DFT results

monoclinic C10H12N4O3 [#4] was studied in r2SCAN+rVV10, where its atomic volume equals 8 Å^3/atom.

Within r2SCAN+rVV10, tetragonal Cs2PbICl3 [#107] is found to have an atomic volume of 41 Å^3/atom.

Within r2SCAN, tetragonal MgCo4Si6 [#121] is found to have an atomic volume of 13 Å^3/atom.

orthorhombic La4Y3In4 [#71] was studied in r2SCAN, where its atomic volume equals 31 Å^3/atom.

trigonal Hf8In2C3N3 [#164] was studied in r2SCAN, where its atomic volume equals 15 Å^3/atom.

tetragonal MnGeOS [#129] was studied in r2SCAN, where its atomic volume equals 16 Å^3/atom.

Within r2SCAN, cubic TiCoRhSi [#216] is found to have an atomic volume of 13 Å^3/atom.

Within r2SCAN, monoclinic MgAg6Au5 [#12] is found to have an atomic volume of 17 Å^3/atom.